Task: estimate the r2SCAN meta-GGA result for a (0001)-oriented surface of NiMn₃Y₂ [R3̄m, No. 166].
Answer: work function 2.84 eV

Task: estimate the r2SCAN meta-GGA result for a (100)-oriented surface of CuTlF₆ [Fm3̄m, No. 225].
Answer: work function 9.18 eV

Task: estimate the r2SCAN meta-GGA result for a (001)-oriented surface of CuNiFe₂Er₂Tb₂C₄ [P4̄m2, No. 115].
Answer: work function 1.95 eV

Task: estimate the r2SCAN meta-GGA result for a (105)-oriented surface of Ni₄Fe₃ [I4/mmm, No. 139].
Answer: work function 4.54 eV

Task: estimate the r2SCAN meta-GGA result for a (101̄4)-oriented surface of MoTiC₂ [R3̄m, No. 166].
Answer: work function 3.88 eV

Task: estimate the DFT (PBEsol) result for the (311) surface of Mg2NiRh5Si2 [P4/mbm].
Answer: work function 4.65 eV

Q: What does r2SCAN meta-GGA give for a (112)-oriented surface of Al₈W₃ [C2/m, No. 12]?
A: The work function is 4.37 eV.

Q: What does r2SCAN meta-GGA give for a (103)-oriented surface of CoYSi₂ [Immm, No. 71] (spin-restricted)?
A: The work function is 3.85 eV.

Task: estimate the r2SCAN meta-GGA result for a (101̄4)-oriented surface of PdMn₃ [R3̄m, No. 166].
Answer: work function 4.09 eV

Q: What does r2SCAN meta-GGA give for a (101̄7)-oriented surface of Cr₃Nb₂C₄ [R3̄m, No. 166]?
A: The work function is 4.05 eV.

Task: estimate the DFT (PBEsol) result for the (112) surface of Zr3V2CrAs3 [I4/mmm].
Answer: work function 3.72 eV

Q: What does r2SCAN meta-GGA give for a (211)-oriented surface of Pd₄CaSi₂ [P4₂/mnm, No. 136]?
A: The work function is 4.15 eV.

Task: estimate the r2SCAN meta-GGA result for the (110) surface of Pd2HgPb [Fm-3m].
Answer: work function 4.42 eV

Q: What does r2SCAN meta-GGA give for a (211)-oriented surface of MnV [Pm3̄m, No. 221]?
A: The work function is 3.93 eV.

Task: estimate the r2SCAN meta-GGA result for a (110)-oriented surface of Ga₈Co₅ [P4/mmm, No. 123].
Answer: work function 4.39 eV

Q: What does r2SCAN meta-GGA give for a (201)-oriented surface of IrMnSi [Pnma, No. 62]?
A: The work function is 4.53 eV.

Task: estimate the r2SCAN meta-GGA result for the (211) surface of D03 Fe3Ga [Fm-3m].
Answer: work function 4.25 eV

Q: What does r2SCAN meta-GGA give for a (0001)-oriented surface of Cr₃Sc₂O₁₂ [P3̄, No. 147]?
A: The work function is 4.30 eV.

Task: estimate the r2SCAN meta-GGA result for the (121) surface of WNi4 [I4/m] (no spin).
Answer: work function 5.12 eV

Task: estimate the DFT (PBEsol) result for a (013)-oriented surface of CoMo [P2₁/m, No. 11].
Answer: work function 4.87 eV

Q: What does r2SCAN meta-GGA give for the (001) surface of FeV2O4 [I41/amd]?
A: The work function is 3.82 eV.

Task: estimate the r2SCAN meta-GGA result for a (001)-oriented surface of CoMn [Imma, No. 74].
Answer: work function 4.24 eV

Task: estimate the r2SCAN meta-GGA result for a (001)-oriented surface of MoV₈Ge [P2/m, No. 10].
Answer: work function 4.28 eV

Q: What does r2SCAN meta-GGA give for the (110) surface of Fe2TiSi [Fm-3m] (no spin)?
A: The work function is 4.42 eV.